Nb₃Ag₅ [No. 12] was studied in r²SCAN, where its net magnetic moment equals 0.00 μB/atom.